First-principles data

At the r2SCAN molecular dynamics level, one impact of a neutral 35 eV Ar atom on bare a-InGaZnO4 (incidence angle 0° from the normal, aiming point displaced 0.1 Å from the centre of the widest gap between the outermost atoms, closest approach of the incident line 1.13 Å to O 1.8 Å down and 1.83 Å to Zn 2.4 Å down from the top, substrate temperature 0 K, depths taken below the uppermost host atom, with negative values above it) (remark: one trajectory, not a mean; a learned potential made the glass) shows a distance from the projectile to its nearest atom (at 35.4 fs) of 1.77 Å, a distance from the projectile to its nearest atom (at 42.7 fs) of 2.19 Å, a distance from the projectile to its nearest atom (at 65.2 fs) of 1.79 Å, a distance from the projectile to its nearest atom (at 83.4 fs) of 2.61 Å, a distance from the projectile to its nearest atom (at 181.5 fs) of 2.58 Å and a distance from the projectile to its nearest atom (at 261.7 fs) of 2.76 Å.
At the r2SCAN molecular dynamics level, one impact of a neutral 5 eV H atom on bare MgO(100) (incident along the normal, on a line that passes 1.09 Å from O at the top and 1.11 Å from Mg at the top, slab at 0 K, depths below the host's highest atom, negative above it) (remark: one trajectory, not a mean) shows a distance from the projectile to its nearest atom (at 11.9 fs) of 0.81 Å, a distance from the projectile to its nearest atom (at 15.4 fs) of 1.34 Å, a distance from the projectile to its nearest atom (at 55.2 fs) of 0.90 Å, a distance from the projectile to its nearest atom (at 106.2 fs) of 0.92 Å, a distance from the projectile to its nearest atom (at 156.6 fs) of 0.89 Å and a distance from the projectile to its nearest atom (at 217.4 fs) of 0.89 Å.
According to r2SCAN molecular dynamics, one impact of a neutral 25 eV Cl atom on NH2- and NH-terminated a-Si3N4 (rearranged structure) (normal incidence, impact parameters 1.12 Å to N (4.2 Å deep) and 0.41 Å to Si (5.2 Å deep), slab at 0 K, depth measured from the topmost host atom, positive inward) (remark: one trajectory, not a mean; a learned potential made the glass) has a distance from the projectile to its nearest atom (at 524.3 fs) of 2.15 Å.
According to r2SCAN molecular dynamics, one impact of a neutral 50 eV Ar atom on uncovered (-111) face of HfO2 in the monoclinic phase (incidence at 30° to the normal, projectile path 1.97 Å from O 1.0 Å under the surface top and 0.48 Å from Hf 1.5 Å under the surface top, 0 K slab, depths from the highest atom of the host, negative above it) (remark: one trajectory, not a mean) has a distance from the projectile to its nearest atom (at 27.9 fs) of 1.42 Å, a distance from the projectile to its nearest atom (at 40.9 fs) of 2.47 Å, a distance from the projectile to its nearest atom (at 52.3 fs) of 3.50 Å, a distance from the projectile to its nearest atom (at 58 fs) of 3.80 Å and a distance from the projectile to its nearest atom (at 69.4 fs) of 4.52 Å.
According to r2SCAN molecular dynamics, one impact of a neutral 25 eV Ar atom on Si(100)-(2×1), with one H on each dimer atom, after 6.8 exchanges per nm² of H for F (incident along the normal, aimed at a point 0.1 Å from the highest Si atom, on a line that passes 0.59 Å from F 1.5 Å above the top and 0.10 Å from Si at the top, slab at 0 K, depths below the host's highest atom, negative above it) (remark: one trajectory, not a mean) has a distance from the projectile to its nearest atom (at 42.3 fs) of 2.32 Å, a distance from the projectile to its nearest atom (at 61.7 fs) of 2.23 Å, a distance from the projectile to its nearest atom (at 101.8 fs) of 3.10 Å, a distance from the projectile to its nearest atom (at 141.9 fs) of 2.80 Å, a distance from the projectile to its nearest atom (at 210.9 fs) of 3.11 Å and a distance from the projectile to its nearest atom (at 243.9 fs) of 3.51 Å.
According to r2SCAN molecular dynamics, one impact of a neutral 15 eV Ar atom on F-bearing amorphous SiO2, rearranged (incident along the normal, aimed at a point 0.1 Å from the highest atom, which is F, on a line that passes 0.10 Å from F 0.8 Å above the top and 1.02 Å from Si 0.4 Å below the top, slab at 0 K, depths below the host's highest atom, negative above it) (remark: one trajectory, not a mean; a learned potential made the glass) has a distance from the projectile to its nearest atom (at 1.3 fs) of 3.24 Å, a distance from the projectile to its nearest atom (at 8.9 fs) of 2.59 Å, a distance from the projectile to its nearest atom (at 16.7 fs) of 1.97 Å, a distance from the projectile to its nearest atom (at 24 fs) of 1.68 Å, a distance from the projectile to its nearest atom (at 28.1 fs) of 1.75 Å and a distance from the projectile to its nearest atom (at 69.5 fs) of 3.09 Å.
At the r2SCAN molecular dynamics level, one impact of a neutral 25 eV Kr atom on Si0.5Ge0.5(100)-(2×1), with one Cl on each dimer atom (incident along the normal, on a line that passes 0.53 Å from Cl 2.0 Å above the top and 1.22 Å from Ge at the top, slab at 0 K, depths below the host's highest atom, negative above it) (remark: one trajectory, not a mean) shows a distance from the projectile to its nearest atom (at 61.5 fs) of 2.35 Å, a distance from the projectile to its nearest atom (at 82.9 fs) of 2.52 Å, a distance from the projectile to its nearest atom (at 187 fs) of 2.86 Å, a distance from the projectile to its nearest atom (at 313 fs) of 3.00 Å, a distance from the projectile to its nearest atom (at 397 fs) of 3.03 Å and a distance from the projectile to its nearest atom (at 523 fs) of 4.19 Å.
At the r2SCAN molecular dynamics level, one impact of a neutral 25 eV Ar atom on initially bare TiN(100), after adding 8.4 Cl per nm² (incident normally, aim point 0.1 Å from the uppermost atom, Cl, path passing Cl 2.2 Å above the top at 0.10 Å and Ti at the top at 0.10 Å, slab at 0 K, depth is distance below the host's highest atom, negative above it) (remark: one trajectory, not a mean) shows a distance from the projectile to its nearest atom (at 62.6 fs) of 3.02 Å, a distance from the projectile to its nearest atom (at 85.7 fs) of 3.28 Å, a distance from the projectile to its nearest atom (at 108.1 fs) of 3.50 Å and a distance from the projectile to its nearest atom (at 129.8 fs) of 3.80 Å.
At the r2SCAN molecular dynamics level, one impact of a neutral 5 eV Cl atom on free-standing single-layer graphene (incident along the normal, aimed at a point 0.1 Å from the highest C atom, on a line that passes 0.10 Å from C at the top and 1.36 Å from C at the top, slab at 0 K, depths below the host's highest atom, negative above it) (remark: one trajectory, not a mean) shows a distance from the projectile to its nearest atom (at 1.3 fs) of 3.43 Å, a distance from the projectile to its nearest atom (at 12.2 fs) of 2.79 Å, a distance from the projectile to its nearest atom (at 23.1 fs) of 2.14 Å, a distance from the projectile to its nearest atom (at 36.7 fs) of 1.48 Å, a distance from the projectile to its nearest atom (at 38.6 fs) of 1.49 Å and a distance from the projectile to its nearest atom (at 78.2 fs) of 3.18 Å.